DFT results

MgZn2WO6 in R3 by AM05 => electron effective mass 1.37 m0
triclinic AsPO2F6 in P-1 by rVV10 => electron effective mass 1.18 m0
BaSr3Cl4I4 in I4mm by r2SCAN+SOC (remark: doubtful) => electron effective mass 0.56 m0
Sr2WCO6 in P-1 by GGA-PBEsol (remark: doubtful) => electron effective mass 0.36 m0
monoclinic ScYTa2O8 in P2 by N12 (remark: doubtful) => electron effective mass 2.67 m0
cubic Cs3TeO4F in P-43m by r²SCAN => electron effective mass 0.71 m0
LiTiRhGe in F-43m by HSE (remark: doubtful) => electron effective mass 0.82 m0
monoclinic Ge2SSe3 in Cm by r2SCAN+D3(BJ) => electron effective mass 0.53 m0